Computed values

At the DFT-r2SCAN level, TmMgScCS2 (space group P3m1) shows a density of 5.15 g/cm³ and an energy above competing phases of 26 meV/atom.
According to r²SCAN+D4, La6(OH)2As5 (space group R-3m) has a density of 5.78 g/cm³, an energy above competing phases of 161 meV/atom and a states at Fermi level of 0.24 per eV per atom.
According to DFT-r2SCAN, Na3CuO2 (space group Ibam) has a density of 3.39 g/cm³, an energy above competing phases of 7 meV/atom and a cohesive energy of 3.37 eV/atom.
At the DFT-r2SCAN level, NaBiCd4O4(BO3)2 (space group Pnma) shows a density of 6.37 g/cm³, an energy above competing phases of 6 meV/atom and a cohesive energy of 4.36 eV/atom.
At the r²SCAN+D4 level, Ta2Nb11Te26 (space group C2/c) shows a density of 6.89 g/cm³, an energy above competing phases of 25 meV/atom and a states at Fermi level of 0.24 per eV per atom.
At the DFT-r2SCAN level, Ca3CdO4 (space group Pm-3m) shows a density of 4.54 g/cm³, an energy above competing phases of 2 meV/atom and a cohesive energy of 5.07 eV/atom.
According to DFT-r2SCAN, HoY3Ti4O14 (space group C2/c) has a density of 5.49 g/cm³ and an energy above competing phases of 10 meV/atom.
At the r²SCAN+U level, K2MnAs2O7 (space group P-421m) shows a density of 3.25 g/cm³ and an energy above competing phases of -11 meV/atom.
According to BEEF-vdW, Sc3Zr3Ni2 (space group Amm2) has a density of 5.40 g/cm³, an energy above competing phases of 43 meV/atom and a states at Fermi level of 1.27 per eV per atom.
At the r²SCAN+rVV10 level, GeNb2Mo2S8 (space group Imm2) shows a density of 4.87 g/cm³, an energy above competing phases of 86 meV/atom and a cohesive energy of 5.13 eV/atom.
At the r²SCAN+rVV10 level, Cs2Cu3Au3S4 (space group P-3m1) shows a density of 6.08 g/cm³, an energy above competing phases of 60 meV/atom and a cohesive energy of 3.67 eV/atom.
At the DFT-r2SCAN level, LaNiO3 (space group R-3c) shows a density of 7.24 g/cm³, an energy above competing phases of -65 meV/atom, a cohesive energy of 5.91 eV/atom and a states at Fermi level of 0.12 per eV per atom. Experiment gives it a density of 7.212 g/cm³ (perovskite, from unit-cell volume).
At the DFT-r2SCAN level, Rh7Pt3Sn2 (space group P-3m1) shows a density of 14.17 g/cm³, an energy above competing phases of 56 meV/atom, a cohesive energy of 5.32 eV/atom and a states at Fermi level of 0.91 per eV per atom.
At the r²SCAN+U+rVV10 level, Pb2Mn5O12 (space group P-1) shows a density of 5.93 g/cm³ and an energy above competing phases of 25 meV/atom.
At the r²SCAN+rVV10 level, Sc3RuBr4 (space group Pnma) shows a density of 4.49 g/cm³, an energy above competing phases of 44 meV/atom, a cohesive energy of 4.62 eV/atom and a states at Fermi level of 0.22 per eV per atom.
According to DFT-r2SCAN, Li3Ru2IrAl6 (space group P-3m1) has a density of 5.93 g/cm³, an energy above competing phases of 44 meV/atom, a cohesive energy of 4.43 eV/atom and a states at Fermi level of 0.36 per eV per atom.